Formula	Space group	Functional	Volume [Å³ per atom]
Sr2HfNbO6	P4/mmm	MACE-MPA-0 (machine-learned potential)	13.9